DFT results

| Compound | Case | Functional | Remark | E(parent bulk) − E(monoclinic P21/c bulk) [meV per cation] |
|---|---|---|---|---|
| free-standing HfO2 slab (parent phase: cubic Fm-3m, orientation: (100), cation layers: 5) | both faces clean, not allowed to lower its symmetry | r²SCAN on r²SCAN+rVV10 geometries | not checked against measurements | 233.2 |
| freestanding ZrO2 membrane with (001) faces and 2 cation layers, derived from the polar oIII polymorph (Pca2_1) | bulk P ∥ c, clean slab, +/− faces set by P as cut | r²SCAN on r²SCAN+rVV10 geometries | not checked against measurements | 50.0 |